## Cu [#225], monovacancy complexed with a C interstitial defect
DFT-r2SCAN results
remark: not checked against measurements
formation energy relative to the most stable C site: 1.02 eV

## Rh [#225], monovacancy complexed with a C interstitial defect
DFT-r2SCAN results
remark: not checked against measurements
formation energy relative to the most stable C site: 1.32 eV

## Cu2Al3 [#164], C at a vacancy of Cu near Cu on Al's site, single substitution at one Al site, Wyckoff 2d
DFT-PBEsol results
remark: not checked against measurements; a lower pair with a displaced host atom isn't counted; may depend on the cell's size
defect formation energy relative to the lowest-energy C site at the Cu-rich limit where a native defect becomes spontaneous: 0.00 eV
defect formation energy relative to the lowest-energy C site at the Al-rich limit where a native defect becomes spontaneous: 0.65 eV
defect formation energy relative to the lowest-energy C site, with chemical potentials halfway between their extremes: 0.32 eV

## Al3Li [#221], Al vacancy complexed with a C interstitial defect, in a hole beside the vacant site
DFT-r2SCAN results
remark: not checked against measurements
defect formation energy relative to the lowest-energy C site at the Al-rich limit where a native defect becomes spontaneous: 0.68 eV
defect formation energy relative to the lowest-energy C site at the Li-rich limit where a native defect becomes spontaneous: 0.56 eV
defect formation energy relative to the lowest-energy C site, with chemical potentials halfway between their extremes: 0.62 eV

## Al3Zr [#139], Al vacancy complexed with a C interstitial defect, 4c-site Al vacancy, ZrAl3-type (D0_23) lattice
RPBE results
remark: not checked against measurements
defect formation energy relative to the lowest-energy C site at the Al-rich limit where a native defect becomes spontaneous: 1.49 eV
defect formation energy relative to the lowest-energy C site at the Zr-rich limit where a native defect becomes spontaneous: 0.65 eV
defect formation energy relative to the lowest-energy C site, with chemical potentials halfway between their extremes: 1.05 eV